formula, symmetry, theory, density of states within about 0.4 eV of the Fermi level [states/eV per atom]
Ti5Nb2N7, C2/m, r2SCAN, 0.427